First-principles data

[r2SCAN+rVV10] TlCrO2 (P21/m): density = 7.61 g/cm³, cohesive energy = 4.78 eV/atom
[r²SCAN] BaAu4Ga4 (P4/mbm), NSP calculation: density = 10.23 g/cm³, cohesive energy = 3.46 eV/atom, states at Fermi level = 0.247 per eV per atom
[r2SCAN+rVV10] K4CuInTe4 (I222): density = 3.92 g/cm³, cohesive energy = 2.97 eV/atom
[GGA-PBE] Ti2Ta3SiC4 (P63/mmc): density = 9.91 g/cm³, energy above competing phases = 18 meV/atom, cohesive energy = 7.81 eV/atom, states at Fermi level = 0.38 per eV per atom
[r²SCAN] LaRhBi (F-43m): density = 9.28 g/cm³, cohesive energy = 4.70 eV/atom, states at Fermi level = 1.85 per eV per atom
[r²SCAN] Na3TiSb2 (Ibam): density = 3.46 g/cm³, energy above competing phases = 26 meV/atom, cohesive energy = 2.74 eV/atom
[r²SCAN] Li2Mg5Ge3 (P3m1): density = 3.01 g/cm³, energy above competing phases = 6 meV/atom, cohesive energy = 2.69 eV/atom
[GGA-PBE] Cs3SbSe4 (I-43m), NSP calculation: density = 4.00 g/cm³, cohesive energy = 2.79 eV/atom